Within r2SCAN+U, WO3 in P-421m is found to have a modulus of elasticity in shear of 75 GPa and a Young's modulus E of 191 GPa.
OsIrSiP<sub>3</sub> in Pm was studied in r2SCAN, where its modulus of elasticity in shear equals 153 GPa and its Young's modulus E equals 369 GPa.